{"formula": "(101)-oriented Al3 Nd1 Pt1 surface", "sg": "I4mm", "xc": "r2SCAN meta-GGA", "surface energy per unit area [J/m²]": 1.55}
{"formula": "(110)-oriented Ge3 P16 Si4 Zn8 Zr1 surface", "sg": "I4̄", "xc": "r2SCAN meta-GGA", "surface energy per unit area [J/m²]": 1.22}